DFT results

compound & system & theory & remark & calculated VBM–CBM gap (at the transition state) [eV] \\
\hline
aluminum- and gadolinium-doped Pca2_1 HfO$_{2}$ with the two dopants on 3.12% and 3.12% of the cation sites respectively and 1.56% of the O sites vacant for charge compensation & zero stress, one Hf$_{30}$AlGdO$_{63}$ SQS supercell, coherent switching path through the t-phase & HSE06 on r2SCAN+rVV10 geometries & the tetragonal structure is distorted; 4f levels left out & 5.9 \\